Within PBEsol, the band of the symmetric Mo-Cl stretch of Cl bonded to Mo (mixed with the skeletal bend at Mo bonded to two Cl and three O; torsion of OH bonded to Si; one mode per cell) at the reacting site after the step O-MoOCl3* + H2O → O-MoOCl2(OH)* + HCl (earlier: MoOCl4 binds at O-H and loses Cl as HCl) on α-cristobalite SiO2(101) with 4.9 single silanols per nm² (1.6 nm² cell) (remark: not checked against measurements; the product may have lower forms; less sure, as it couples to atoms that were held; rough, from few k-points) is found to have an absolute IR intensity A per cell (E ∥ surface, both directions summed) of 150 km/mol.